Simulation summary

formula, case, functional, remark, "most negative segregation energy among the sites, from the most stable site in bulk Mo (negative = attractive) [eV]"
B at the coherent Σ3 (112)[11̄0] twin STGB of Mo (bcc), areal solute density 1.37 atoms/nm², PBEsol, the same calculation in r2SCAN missed its lab check, -1.29